First-principles data

Q: What does N12-SX give for InIrF$_{6}$ (space group R-3)?
A: The theoretical band gap is 3.58 eV.